Computed values

At the HSE06 with spin-orbit coupling where it matters, averaged at 300 K, over all directions level, β-NaFeO2-type ZnGeN2 shows an avg. mh* at the HSE06 level of 1.27 m0.

According to HSE06 with spin-orbit coupling where it matters, averaged at 300 K, over all directions, MgCd2S3 in Cmc2_1, orthorhombic has an avg. mh* at the HSE06 level of 1.54 m0.

According to HSE06 with spin-orbit coupling where it matters, averaged at 300 K, over all directions, CaZnOS in P6_3mc, hexagonal has an avg. mh* at the HSE06 level of 1.02 m0.

According to HSE06 with spin-orbit coupling where it matters, averaged at 300 K, BaAs2P in C2/m has an avg. mh* at the HSE06 level of 0.56 m0.